Calculated properties

r2SCAN+rVV10 run on Cs3K(TeO3)2 [P-1] (remark: or more) finished: hole effective mass in the heaviest direction = 50 m0
r²SCAN run on rhombohedral NaLi5MgTe4 [R3m, no. 160] (remark: or more) finished: hole effective mass in the heaviest direction = 50 m0
r²SCAN run on orthorhombic titanium(IV) oxide (TiO2) [Pbcn, no. 60] (remark: or more) finished: hole effective mass in the heaviest direction = 50 m0 [experiment: TiO2 (anatase, I41/amd): hole mass = 0.8 m_e]
r²SCAN run on HP1-SiS2 [P21/c] finished: hole effective mass in the heaviest direction = 8.54 m0, splitting between the top two valence bands at the VBM = 0.08 eV, smallest energy separation to the next band among states near the valence band maximum = 0.00 eV, energy separation between the VBM and the opposite-spin valence band edge = 0.00 eV